| Formula | Symmetry | Case | Functional | Remark | Result |
|---|---|---|---|---|---|
| cubic tungsten | Im3̄m | W-site Sc at the energy barrier top for 1/2[11̄1] shear on (110) | DFT (r2SCAN) | - | Bader charge of Sc (on the site nearest the fault plane) 1.40 e; distance from Sc to its nearest atom (on the site nearest the fault plane) 2.798 Å; Bader charge of Sc (far from the fault) 1.40 e; distance from Sc to its nearest atom (far from the fault) 2.787 Å; relaxation volume (far from the fault) 2.4 Å³ |
| 3C-SiC | F-43m | Bi on Si's site, charge +1, no free-carrier scattering, 1e20 defects/cm³, 300 K, relaxation-time approximation | r²SCAN + T-matrix and Boltzmann transport | this method missed its lab check on dopants that give free carriers; the defect's scattering is probably a little low | phonon frequency (below which 50% of the heat is carried) 6.9 THz; phonon mean free path (below which 50% of the heat is carried) 75 nm |
| am-Ga₂O₃ | - | O atom (bonded to 3 Ga; 2.43 Å from the defect) at an O vacancy holding one H (charge +1; as H on metal; the missing O was bonded to 4 Ga; nearest metals Ga at 1.8 Å, Ga at 2.1 Å, Ga at 2.2 Å, Ga at 2.3 Å and Ga at 3.4 Å) | LAK on r²SCAN geometries | such values missed their lab check; a learned potential made the glass | quadrupole coupling C_Q of ¹⁷O 5.65 MHz |
| gas-phase ion-pair formation e⁻ + SnHEt → SnH⁻ + C2H5⁺ + e⁻ | - | - | PBE0-D3(BJ)//ωB97X-D3(BJ) | not checked against measurements | thermochemical threshold energy at 0 K 8.99 eV |